At the r2SCAN level, Na3La2AcTe6 in C2/m shows an orientationally averaged effective hole mass (harmonic average) of 0.921 m₀, an ω_max(Γ) of the simulation cell of 151.1 1/cm and an energy of mixing ΔE_mix (reference states: NaAcTe₂ and NaLaTe₂, both in space group R3̄m) of 1.817 meV/atom.